First-principles data

La₂O₇Zr₂ pyrochlore by DFT-r2SCAN (remark: doubtful) -> reciprocal of the direction-averaged inverse hole effective mass 0.829 m_e
orthorhombic HfO₄Ti [P2₁2₁2], (010) slab, 5.1 Å thin film by DFT-PBEsol -> mean nearest-neighbour distance 1.863 angstrom, distance between the top and bottom atomic planes of the slab 4.098 angstrom, minimum interatomic distance 1.797 angstrom
hexagonal MoRu [P-6m2], (11-20) slab, 6.9 Å thin film by DFT-PBEsol -> E_vac − EF 4.2 eV
tetragonal Ga₃PtY [I-4m2], (100) slab, 8.1 Å thin film by DFT-PBEsol -> density of electronic states g(E) within roughly 0.2 eV on either side of the Fermi level 0.470 states/eV per atom
VW₂, (001)-oriented film, approximately 13 Å thick, {110} in cubic notation, with rhenium replacing the outermost tungsten by DFT-r2SCAN -> E_vac − EF 4.7 eV
trigonal Al₂CNZr₄ [P-3m1], O dopant on a C site, 1-in-4 replacement by DFT-PBEsol -> substitution energy -3.8 eV
MgZnCl4 [C2/m] by PBE+D3(BJ) -> formation energy from the elements -1.6 eV atom⁻¹
tetragonal Al₂GaInN₄ [P-42m], Ti dopant on a Ga site, 1-in-4 replacement by DFT-PBEsol (remark: doubtful: the moment doesn't fit the electron count, so bands are partly filled on this k-mesh) -> total magnetization of the cell 0.853 μ_B, largest local spin magnetic moment μ_spin 0.545 μ_B
GaAlB2N4 [Cm] by SCAN -> calculated minimum direct band gap 4.469 eV
VTaC2 [P4/mmm] by SevenNet-0 (machine-learned potential) -> elastic stiffness constant C44 73.76 GPa, ν (Hill average) 0.354
monoclinic GeS₆Si₂ [C2] by DFT-PBE (remark: doubtful: it includes the strain energy of another functional's geometry) -> mixing enthalpy with respect to P3221 SiS₂ and P3221 GeS₂ -2.472 meV per atom
NbO₄Ti, (100)-oriented film, t_film ≈ 13 Å, surface ∥ parent {110}_tet, S replacing the outermost O by HSEsol -> largest local spin magnetic moment μ_spin 0.215 μ_B